a-SiO₂ (4.1 OH/nm²), reaction [C5H9O2]* + MoCl5 → Cl* + [C5H9O2]MoCl4 at a full inhibitor layer of pivalic acid (bound by tBuCOOH + OH* → C5H9O2* + H2O; 2.8 per nm²), 1.45 nm² surface unit cell, gas-phase pressure of 10 Pa by transition-state theory on r2SCAN+rVV10 (remark: not checked against measurements; an unconfirmed saddle; one patch of a glass that a learned potential made; the slab has a lower form; with estimated vibrations) -> Arrhenius E_a of the reaction from the adsorbed state at 400 °C 1.11 eV, log10 of the attempt frequency for reaction from the adsorbed state in s⁻¹ at 400 °C 13.2, log10 of the surface reaction rate constant relative to the adsorbed state, k in s⁻¹, T = 400 °C 4.9, log10 k_r (reverse reaction, k_r in s⁻¹) at 400 °C 5.7, log10 γ (γ = reaction probability per collision) at 400 °C -6.2
single Li atom on free-standing ML 1H-NbS₂ with one empty S column, at the relaxed adatom position by rev-vdW-DF2 -> electrons lost by Li according to Bader charge analysis 0.90 e, μ_Li (Hirshfeld) 0.00 Bohr magnetons, net spin magnetization 0 Bohr magnetons, shortest Li-S distance 2.39 Å, shortest Li-Nb distance 3.04 Å
an extra Co atom in amorphous GeSe2, charge +1, Fermi level at mid-gap, mean over cells' lowest sites by r2SCAN (remark: not checked against measurements; a learned potential made the glass; the guest binds to a flaw of the glass in some cells; the glass settled further in some cells) -> E_sol (ref. bulk Co) 0.27 eV, solution energy relative to a free cobalt atom -4.36 eV
gaseous MnH(CO)3, name: tricarbonylhydridomanganese by r2SCAN-D4//ωB97X-D3(BJ) (remark: a ground state's spin is unsure) -> ΔE(triplet → singlet) excluding zero-point energy 0.09 eV, electronic energy difference E(quintet) − E(triplet) 0.66 eV
a shorted capacitor of polar (Pca21) Hf0.5Zr0.5O2 (001) between V-ended VN(111) electrodes, 8 cation planes thick, ordered alloy, rock-salt VN strained to fit the film, abrupt single-domain model, polarization counted from cubic fluorite by r2SCAN+rVV10 (remark: this method missed its lab check; includes any change in the interface's bonding) -> ΔΦ_B for electrons (P away from electrode − P toward electrode) -0.31 eV, Φ_n(P away from electrode) − Φ_n(P toward electrode), scaled to a thick film -0.29 eV, screening length λ_eff -0.023 Å
disordered RuO2 layer on Ru(0001), with 3.8 OH per nm² (a model of ruthenium's native oxide), tricarbonyl(trimethylenemethane)ruthenium adsorbed on a full inhibitor layer of aniline (bound by aniline + OH* → C6H6N* + H2O; 3.8 per nm²), less one molecule per cell,, 1.57 nm² cell by r2SCAN+rVV10 (remark: not checked against measurements; one patch of a glass that a learned potential made) -> ΔE_ads for the molecularly adsorbed state (negative = stable) -0.92 eV
low-density a-InGaZnO₄ (ρ = 4.75 g/cm³), O atom (bonded to 1 In and 2 Ga; 3.51 Å from the defect) at an O vacancy holding one H (charge +1; as H on metal; the missing O was bonded to 3 In; nearest metals In at 1.9 Å, In at 2.1 Å, In at 2.1 Å, Zn at 3.2 Å and Zn at 3.4 Å) by LAK on r2SCAN geometries (remark: such values missed their lab check; a learned potential made the glass) -> C_Q (e²qQ/h) of ¹⁷O 4.80 MHz
a-InGaO (In:Ga = 2:1), In atom (bonded to 4 O; to 5 O without the defect; 2.97 Å from the defect) at interstitial H (charge -1; as H on metal; nearest metals In at 1.9 Å, Ga at 2.4 Å, In at 2.6 Å, Ga at 2.9 Å and In at 3.0 Å) by LAK on r2SCAN geometries (remark: such values missed their lab check, which had only other elements; a learned potential made the glass; usually not the lowest form at this charge) -> ¹¹⁵In nuclear quadrupole coupling constant (C_Q) -206 MHz
otherwise hydrogen-covered germanium (001)-(2×1) surface, reaction SiH2I2(g) → SiH2I* + I* (dissociative adsorption) at the two atoms of one dimer (bare Ge and bare Ge), 2.56 nm² surface cell by r2SCAN+rVV10 -> transition-state interatomic distance of the Si–Ge bond made in the reaction 2.97 Å, transition-state interatomic distance of the I–Ge bond made in the reaction 2.80 Å, TS bond length of the Si–I bond that is cleaved 2.55 Å, lower bound on the imaginary mode frequency at the first-order saddle point 48 1/cm
intrinsic (111) stacking fault in compositionally disordered zinc-blende Ga₀.₅In₀.₅As, no solute redistribution by PBEsol on r2SCAN geometries (remark: the same calculation in r2SCAN missed its lab check) -> stacking fault energy (SFE) 35.8 mJ/m²
bare Si(100), with buckled dimers (p(2×2)), reaction ZrCl4 → ZrCl3* + Cl* (dissociative adsorption), 1.18 nm² supercell by r2SCAN+rVV10 (remark: its k-points omit Γ, so the gap may be too wide; the saddle covers only a later part of the step) -> theoretical band gap E_g of the thin slab with surface states at the transition-state geometry 0.61 eV
CH₃F adsorbed on the Si-terminated NiSi₂(111) surface by r2SCAN+rVV10//rev-vdW-DF2 (remark: the same calculation in rev-vdW-DF2 missed its lab check) -> E_ad (negative = bound) -0.18 eV, E_form (ref. CH₄(g), HF(g), H₂(g)) 1.02 eV